According to HSE06, OH substituting for N in freestanding monolayer h-BN (remark: one charge is never the lowest in HSE06 (negative U); such values missed their lab check) has a (2+/+) defect level above the top of the valence band of 0.06 eV, a Fermi-level position of the +2/+1 charge-state transition, with the vacuum level as zero of -6.51 eV, a (+/0) defect level above the top of the valence band of -0.29 eV and a Fermi-level position of the +1/0 charge-state transition, with the vacuum level as zero of -6.86 eV. According to r2SCAN+rVV10 with spin–orbit coupling, Sn on Bi's site in free-standing monolayer BiOCl (remark: one charge is never the lowest in HSE06 (negative U); such values missed their lab check) has a (+/0) defect level above the top of the valence band of 1.95 eV, a (+/0) defect level below the bottom of the conduction band of 0.90 eV, a Fermi-level position of the +1/0 charge-state transition, with the vacuum level as zero of -5.79 eV, a (0/-) defect level above the top of the valence band of 1.56 eV, a (0/-) defect level below the bottom of the conduction band of 1.29 eV and a Fermi-level position of the 0/-1 charge-state transition, with the vacuum level as zero of -6.18 eV. At the r2SCAN+rVV10 with HSE06 band edges level, a Co-on-Cd substitution (Co_Cd) in greenockite (CdS) (remark: less sure for a partly filled d or f shell; this method missed its lab check) shows a (+/0) defect level above the top of the valence band of 0.22 eV and a (+/0) defect level below the bottom of the conduction band of 2.01 eV. According to r²SCAN, a Ti-on-Zr substitution (Ti_Zr) in monoclinic ZrO₂ (space group P2₁/c) (most favourable atomic arrangement for each defect charge) (remark: not checked against measurements) has a (0/-) defect level above the top of the valence band of 3.33 eV, a pressure coefficient of ε(0/-1) − EV of 23 meV/GPa and a d(EC − ET)/dp, 0/-1 level of -22 meV/GPa. At the r2SCAN with HSE06 band edges level, a Ni-on-Hf substitution (Ni_Hf) in baddeleyite-type HfO₂ (remark: less sure for a partly filled d or f shell; the host's gap may be too narrow; this method missed its lab check) shows a (2+/0) defect level above the top of the valence band of 0.71 eV, a (2+/0) defect level below the bottom of the conduction band of 4.97 eV, a (0/-) defect level above the top of the valence band of 1.42 eV, a (0/-) defect level below the bottom of the conduction band of 4.26 eV, a (-/2-) defect level above the top of the valence band of 1.83 eV and a (-/2-) defect level below the bottom of the conduction band of 3.86 eV. At the PBEsol on r2SCAN geometries level, interstitial Ga in amorphous Al₂O₃ (mean over the most stable site of each cell) (remark: not checked against measurements; a learned potential made the glass; charge or spin leaves the guest in some cells; this method may prefer other sites) shows a (+/0) defect level above the top of the valence band of 3.63 eV. At the HSE06 level, a Li-on-W substitution (Li_W) in 2H-WSe₂ (remark: a lower state may be missing) shows a (0/-) defect level above the top of the valence band of 0.49 eV, a (0/-) defect level below the bottom of the conduction band of 1.02 eV, a (-/2-) defect level above the top of the valence band of 0.95 eV and a (-/2-) defect level below the bottom of the conduction band of 0.56 eV. At the r2SCAN+rVV10 with spin–orbit coupling level, As substitutional at the Sn site of freestanding single-layer 1T-SnS₂ (remark: such values missed their lab check) shows a (0/-) defect level above the top of the valence band of 1.27 eV, a (0/-) defect level below the bottom of the conduction band of 0.69 eV and a Fermi-level position of the 0/-1 charge-state transition, with the vacuum level as zero of -5.85 eV. According to DD-r2SCAN, a Hg-on-Si substitution (Hg_Si) in 4H-SiC (space group P6₃mc) (most favourable atomic arrangement for each defect charge) (remark: not checked against measurements) has a (0/-) defect level above the top of the valence band of 1.33 eV, a pressure coefficient of ε(0/-1) − EV of 4 meV/GPa and a d(EC − ET)/dp, 0/-1 level of -1 meV/GPa. According to DD-r2SCAN, the complex formed by an Al-on-In substitution and a N-on-O substitution (Al_In–N_O) in cubic In₂O₃ (most favourable atomic arrangement for each defect charge) (remark: not checked against measurements) has a (2+/+) defect level above the top of the valence band of 2.34 eV, a pressure coefficient of ε(+2/+1) − EV of -41 meV/GPa and a d(EC − ET)/dp, +2/+1 level of 77 meV/GPa. At the DD-RSH-CAM level, an Ir-on-Si substitution (Ir_Si) in α-Si₃N₄ (Wyckoff position 6c, coordinated by 4 N at an average distance of 1.74 Å) (remark: spin-orbit coupling matters here, and is left out; less sure for a partly filled d or f shell) shows a (2-/3-) defect level above the top of the valence band of 5.42 eV, a (2-/3-) defect level below the bottom of the conduction band of 1.83 eV, a (3-/4-) defect level above the top of the valence band of 5.68 eV and a (3-/4-) defect level below the bottom of the conduction band of 1.57 eV. According to HSE06, an interstitial Y atom (Yᵢ) in diamond cubic Si (total magnetic moment 0 μB for q = +3 and 1 μB for q = +2) has a (3+/2+) defect level above the top of the valence band of 0.26 eV and a (3+/2+) defect level below the bottom of the conduction band of 0.88 eV. At the r²SCAN level, a Ga vacancy (V_Ga) in zinc blende GaAs (space group F-43m) (most favourable atomic arrangement for each defect charge) shows a (2-/3-) defect level above the top of the valence band of 0.55 eV, a pressure coefficient of ε(-2/-3) − EV of 4 meV/GPa and a d(EC − ET)/dp, -2/-3 level of 107 meV/GPa. At the dielectric-dependent range-separated hybrid r2SCAN level, a vacancy of Se beside a vacancy of Se across the layer in free-standing monolayer GeSe (puckered) (remark: the same atoms are lower as another defect; such values missed their lab check) shows a (+/0) defect level above the top of the valence band of 0.50 eV, a (+/0) defect level below the bottom of the conduction band of 2.15 eV, a Fermi-level position of the +1/0 charge-state transition, with the vacuum level as zero of -5.01 eV, a (0/-) defect level above the top of the valence band of 1.70 eV, a (0/-) defect level below the bottom of the conduction band of 0.95 eV and a Fermi-level position of the 0/-1 charge-state transition, with the vacuum level as zero of -3.81 eV. According to r2SCAN+rVV10 with spin–orbit coupling, Mo-substitutional Ti in freestanding ML 2H-MoS₂ (remark: such values missed their lab check) has a (+/0) defect level above the top of the valence band of -0.21 eV, a (+/0) defect level below the bottom of the conduction band of 1.94 eV, a Fermi-level position of the +1/0 charge-state transition, with the vacuum level as zero of -6.34 eV, a (0/-) defect level above the top of the valence band of 0.68 eV, a (0/-) defect level below the bottom of the conduction band of 1.05 eV and a Fermi-level position of the 0/-1 charge-state transition, with the vacuum level as zero of -5.45 eV. According to rev-vdW-DF2, Ti adsorbed on free-standing monolayer 1T-PtS₂ (remark: one charge is never the lowest in HSE06 (negative U); such values missed their lab check) has a (2+/+) defect level above the top of the valence band of -0.83 eV, a (2+/+) defect level below the bottom of the conduction band of 2.59 eV and a Fermi-level position of the +2/+1 charge-state transition, with the vacuum level as zero of -7.40 eV. According to rev-vdW-DF2, an adatom of K on free-standing monolayer phosphorene (remark: depends on the cell's size; a carrier spreads over the cell; such values missed their lab check) has a (+/0) defect level above the top of the valence band of 0.35 eV, a (+/0) defect level below the bottom of the conduction band of 0.43 eV and a Fermi-level position of the +1/0 charge-state transition, with the vacuum level as zero of -4.80 eV. At the rev-vdW-DF2 level, intralayer interstitial Se in free-standing monolayer MoSe₂ (2H phase) (remark: the same atoms are lower as another defect; such values missed their lab check) shows a (2+/+) defect level above the top of the valence band of -0.34 eV, a (2+/+) defect level below the bottom of the conduction band of 1.83 eV, a Fermi-level position of the +2/+1 charge-state transition, with the vacuum level as zero of -5.87 eV, a (+/0) defect level above the top of the valence band of 0.48 eV, a (+/0) defect level below the bottom of the conduction band of 1.01 eV and a Fermi-level position of the +1/0 charge-state transition, with the vacuum level as zero of -5.05 eV. According to HSE06, two adjacent Se vacancies on the same face of suspended single-layer 1T-ZrSe₂ (remark: a shallow level, mostly set by the cell's size; depends on the cell's size; such values missed their lab check) has a (+/0) defect level above the top of the valence band of 1.00 eV, a (+/0) defect level below the bottom of the conduction band of 0.20 eV and a Fermi-level position of the +1/0 charge-state transition, with the vacuum level as zero of -5.18 eV. According to HSE06, nitrogen incorporated in place of oxygen in the amorphous InGaZnO₄ network (averaged over 3 sites where the replaced O was coordinated by 3 In and 1 Ga) (remark: a learned potential made the glass; not checked against measurements, and a related check on crystals missed) has a (+/-) defect level above the top of the valence band of 1.53 eV. According to DD-RSH-CAM, a Fe-on-Ga substitution (Fe_Ga) in CuAu-ordered Ga₀.₅Al₀.₅As (space group P-4m2) (atomically ordered alloy) (remark: less sure for a partly filled d or f shell; this method missed its lab check) has a (0/-) defect level above the top of the valence band of 0.58 eV and a (0/-) defect level below the bottom of the conduction band of 1.45 eV. According to HSE06, an interstitial W atom (Wᵢ) in anosovite-type Ta₃N₅ (remark: a lower state may be missing; spin-orbit coupling matters here, and is left out; less sure for a partly filled d or f shell; an unsure finite-size correction; a charge may not be stable; this method missed its lab check) has a (6+/5+) defect level above the top of the valence band of 1.17 eV and a (6+/5+) defect level below the bottom of the conduction band of 1.10 eV. At the HSE06 level, the complex formed by an interstitial H atom and an interstitial H atom (Hᵢ–Hᵢ) in cubic Y₂O₃ (most favourable atomic arrangement for each defect charge) (remark: the pair may not be bound; not checked against measurements) shows a (2+/0) defect level above the top of the valence band of 3.16 eV, a pressure coefficient of ε(+2/0) − EV of -2 meV/GPa and a d(EC − ET)/dp, +2/0 level of 31 meV/GPa. According to HISS, the complex formed by a Sn-on-Ga substitution and a Ga vacancy (Sn_Ga–V_Ga) in wurtzite GaN (space group P6₃mc) (total magnetic moment 2 μB for q = 0 and 1 μB for q = -1) (remark: this method missed its lab check) has a (0/-) defect level above the top of the valence band of 1.98 eV and a (0/-) defect level below the bottom of the conduction band of 2.08 eV.